compound  space group  system  method  remark  result
BaAu2GeSe4  I222  -  r2SCAN+rVV10  -  mass per unit volume 6.94 g/cm³; formation energy with respect to competing phases 12 meV atom⁻¹; E_coh 3.86 eV/atom
Tb3In5S12  P2_1/m  -  hybrid DFT (HSE06)  4f moments left out  net magnetization 0.00 μ_B/atom
Hg2Mn3O8  C2/m  (110) surface  r2SCAN+U  -  specific surface energy 1.02 J/m2
AcAs  Fm-3m  -  phonons at Γ and the response to a field (r2SCAN)  -  static dielectric constant εs (AMSET input) 39.4; effective polar optical phonon energy ħω_po 22 meV